DFT results

Within r2SCAN, the recoil ejection of O from the surface of bare NiO(100) (kick along the outward normal to the O atom, which has 5 O-Ni bonds to the surface and is outermost, 1.38 nm² cell at 0 K) is found to have a mean length of its O-Ni bonds to the surface (before the kick) of 2.07 Å, a pre-recoil Bader charge Q<sub>B</sub> of the O that receives the kick of -1.22 e and a mean partial charge from Bader analysis on the nickel attached to it before momentum transfer of 1.21 e.